DFT results

According to mBJ, Y2ScInN4 (I4/mmm) (remark: doubtful) has a hole mass (harmonic mean over directions) of 0.567 m_e.

At the PBE level, Ga₃PAs₂ (P3m1, #156) (applied [0001]–[11̄00] shear of +0.75%) shows a hole mass (harmonic mean over directions) of 0.088 m_e, an energy relative to the unstrained cell of 0.157 meV/atom and a shear stress of 0.292 GPa.

At the PBE level, SnPbCsBr₅ (Fmmm, #69) shows a hole mass (harmonic mean over directions) of 1.841 m_e.

At the PBE+D3(BJ) level, TeSe₅ (C2, #5) (+1.2% biaxial strain parallel to (001)) (remark: doubtful: the gap is so narrow that the bands may be inverted) shows a hole mass (harmonic mean over directions) of 0.197 m_e.

At the r2SCAN level, NbTaSc₂O₈ (I4̄, #82) (-3% biaxial strain parallel to (001)) (remark: doubtful) shows a hole mass (harmonic mean over directions) of 1.634 m_e and an energy relative to the unstrained cell of 30.23 meV/atom.

At the PBE+D3(BJ) level, SnSSe (P3m1, #156) (-0.8% biaxial strain parallel to (0001)) shows a hole mass (harmonic mean over directions) of 0.613 m_e, an energy relative to the unstrained cell of 1.425 meV/atom and a mean in-plane stress, positive in tension of -1.096 GPa.

At the rev-vdW-DF2 level, WMo3O8 (P-6m2) (-1% uniaxial strain along [1-100]) shows a hole mass (harmonic mean over directions) of 0.559 m_e, an energy relative to the unstrained cell of 1.652 meV/atom and a uniaxial stress, positive in tension of -4.371 GPa.

At the PBE level, Ti₂ZrPb₃O₉ (P4mm, #99) (uniaxial strain ε = +3% along [110]) shows a hole mass (harmonic mean over directions) of 0.591 m_e, an energy relative to the unstrained cell of 4.802 meV/atom and a uniaxial stress, positive in tension of 3.349 GPa.